Calculated properties

Crystal, Case, Functional, Remark, Result
"fluorinated MgO(111), with 13.1 bridging F per nm²", "recoil ejection of Mg from the surface, kick along the outward normal to the Mg atom, which has 3 Mg-O and 3 Mg-F bonds to the surface and lies 0.96 Å below the highest atom, 0.91 nm² cell at 0 K", RPBE on r2SCAN geometries, not checked against measurements, frozen-atom removal energy (to take neutral Mg far away with every atom frozen) 10.70 eV
"initially bare Mo(110), then modified (added N: 4.8 per nm²)", "recoil ejection of Mo from the surface, kick along the outward normal to the Mo atom, which has 10 Mo-Mo and 2 Mo-N bonds to the surface and lies 0.94 Å below the highest atom, 0.84 nm² cell at 0 K", r2SCAN+rVV10 on r2SCAN geometries, the same calculation in r2SCAN missed its lab check on differences between elements' cohesive energies, frozen-atom removal energy (to take neutral Mo far away with every atom frozen) 8.97 eV
"rearranged form of amorphous HfO2 with F, then modified (added HF: 1.7 per nm²)", "recoil ejection of HfF5 from the surface, kick along the outward normal to the group HfF5 as a whole with ligands that it shared with its neighbours, which has 1 Hf-O and 4 F-Hf bonds to the surface and whose Hf lies 1.84 Å below the highest atom, 1.19 nm² cell at 0 K", RPBE on r2SCAN geometries, not checked against measurements; a learned potential made the glass, frozen-atom removal energy (to take neutral HfF5 far away with every atom frozen) 11.45 eV
"Si(100)-(2×1), with one H on each dimer atom, then modified (H replaced by I: 0.8 per nm²)", "recoil ejection of SiI from the surface, kick along the outward normal to the group SiI as a whole, which has 3 Si-Si bonds to the surface and whose Si lies 2.29 Å below the highest atom, 1.18 nm² cell at 0 K", PBEsol on r2SCAN geometries, the same calculation in r2SCAN missed its lab check on differences between elements' cohesive energies, frozen-atom removal energy (to take neutral SiI far away with every atom frozen) 6.44 eV
"initially bare cubic TaN(100), then modified (N replaced by O: 2.6 per nm²)", "recoil ejection of O from the surface, kick along the outward normal to the O atom, which has 1 O-Ta bond to the surface and is outermost, 0.77 nm² cell at 0 K", RPBE on r2SCAN geometries, not checked against measurements, frozen-atom removal energy (to take neutral O far away with every atom frozen) 8.45 eV
pristine Ge(100) in the p(2×2) buckled-dimer reconstruction after an uptake of 7.8 F atoms nm⁻², "recoil ejection of F from the surface, kick along the outward normal to the F atom, which has 1 F-Ge bond to the surface and is outermost, 1.28 nm² cell at 0 K", PBEsol on r2SCAN geometries, the same calculation in r2SCAN missed its lab check on differences between elements' cohesive energies, frozen-atom removal energy (to take neutral F far away with every atom frozen) 5.26 eV
fluorinated bixbyite In2O3(111) bearing 3.4 F per nm² in bridging sites, "recoil ejection of O from the surface, kick along the outward normal to the O atom, which has 3 O-In bonds to the surface and lies 0.63 Å below the highest atom, 1.78 nm² cell at 0 K", RPBE on r2SCAN geometries, not checked against measurements, frozen-atom removal energy (to take neutral O far away with every atom frozen) 5.55 eV
"α-cristobalite SiO2(101) with 4.9 single silanols per nm², then modified (added HCl: 1.2 per nm²)", "recoil ejection of H2O from the surface, kick along the outward normal to the group H2O as a whole, which has 1 O-Si bond to the surface and whose O lies 1.40 Å below the highest atom, 1.63 nm² cell at 0 K", r2SCAN, not checked against measurements, frozen-atom removal energy (to take neutral H2O far away with every atom frozen) 6.22 eV
"fluorinated rutile GeO2(110), with 5.6 terminal F and 5.6 bridging F per nm²", "recoil ejection of F from the surface, kick along the outward normal to the F atom, which has 1 F-Ge bond to the surface and is outermost, 1.07 nm² cell at 0 K", r2SCAN+rVV10 on r2SCAN geometries, not checked against measurements, frozen-atom removal energy (to take neutral F far away with every atom frozen) 5.03 eV
"initially bare Al(110), then modified (added Br: 6.7 per nm²)", "recoil ejection of AlBr from the surface, kick along the outward normal to the group AlBr as a whole with ligands that it shared with its neighbours, which has 7 Al-Al, 1 Al-Br and 1 Br-Al bonds to the surface and whose Al lies 2.24 Å below the highest atom, 0.90 nm² cell at 0 K", RPBE on r2SCAN geometries, the same calculation in r2SCAN missed its lab check on differences between elements' cohesive energies, frozen-atom removal energy (to take neutral AlBr far away with every atom frozen) 1.96 eV
initially clean Ru(0001) with 5.3 Cl atoms added per nm², "recoil ejection of RuCl from the surface, kick along the outward normal to the group fragment of 1 Ru and 1 Cl as a whole with ligands that it shared with its neighbours, which has 9 Ru-Ru and 2 Cl-Ru bonds to the surface and whose Ru lies 1.96 Å below the highest atom, 0.76 nm² cell at 0 K", PBEsol on r2SCAN geometries, the same calculation in r2SCAN missed its lab check on differences between elements' cohesive energies, frozen-atom removal energy (to take neutral fragment of 1 Ru and 1 Cl far away with every atom frozen) 10.13 eV
(001)-oriented hydroxylated monoclinic ZrO2 with 7.5 bridging OH per nm², "recoil ejection of OH from the surface, kick along the outward normal to the group OH as a whole, which has 2 O-Zr bonds to the surface and whose O lies 0.48 Å below the highest atom, 1.07 nm² cell at 0 K", HSE06 on r2SCAN geometries, not checked against measurements, frozen-atom removal energy (to take neutral OH far away with every atom frozen) 5.68 eV
β-Si3N4(0001) functionalized with 6.0 NH2 and 6.0 NH per nm² and then modified by adding 0.7 HCl per nm², "recoil ejection of Si(NH3) from the surface, kick along the outward normal to the group Si(NH3) as a whole, which has 3 Si-N bonds to the surface and whose Si lies 2.70 Å below the highest atom, 1.50 nm² cell at 0 K", RPBE on r2SCAN geometries, not checked against measurements, frozen-atom removal energy (to take neutral Si(NH3) far away with every atom frozen) 14.06 eV